Computed values

formula & space group & system & theory & remark & result \\
\hline
MgRaPH & No. 156 & on the lattice of RaMgAsH & DFT-HSE06 & - & avg. NN distance r$_{NN}$ 2.300 Å; mean distance d$_{avg}$ of the 3 nearest atoms from the P site 2.665 Å \\
La$_{4}$Se$_{3}$SCl$_{4}$ & No. 6 & - & DFT-r2SCAN & - & calculated E$_{g}$ (direct) 1.777 eV \\
Al$_{4}$In$_{2}$P$_{5}$As & No. 156 & on the lattice of In2Al4P5Sb & DFT-PBEsol & - & calculated E$_{g}$ (direct) 1.269 eV \\
BaIr2Ni & R3m & - & PET-OMat-S (machine-learned potential) & without LO-TO splitting & highest Γ-point phonon frequency 196 1/cm \\
ordered Hf$_{0.5}$Zr$_{0.5}$Ta$_{2}$ & No. 216 & - & DFT-PBEsol & - & E$_{form}$ 0.1 eV/atom \\
K2TeO4 & I4/mmm & - & MACE-MPA-0 (machine-learned potential) & - & E$_{form}$ -1.5 eV/atom \\
CaLiAs & No. 129 & - & evGW0@r²SCAN & - & calculated E$_{g}$ (direct) 2.092 eV \\
B1 TiC & - & +2% uniaxial strain along [111], other dimensions held & DFT-HSE06 & - & lowest optical-branch frequency at the BZ center (negative for an imaginary mode) 499.8 1/cm \\
Bi$_{2}$In$_{2}$Cd$_{3}$Mg & No. 69 & - & DFT-PBEsol & - & average volume per atom 25 Å³/atom \\
Zn$_{2}$Ni$_{2}$NbTi & No. 164 & - & r²SCAN+SOC & - & average volume per atom 13 Å³/atom \\
ordered Sc$_{0.5}$In$_{0.5}$N & No. 141 & +1.5% biaxial strain in the (001) plane & PBEsol on HSE06 bands + SOC & doubtful & average hole mobility in the strained plane at 300 K 112.1 cm² V⁻¹ s⁻¹; hole drift mobility perpendicular to the plane of strain (T = 300 K) 5.745 cm² V⁻¹ s⁻¹ \\
Hf$_{4}$SiC$_{2}$As & No. 187 & on the lattice of Ti4SiC2As & DFT-r2SCAN & - & avg. NN distance r$_{NN}$ 2.284 Å; mean distance d$_{avg}$ of the 3 nearest atoms from the Hf site 2.183 Å \\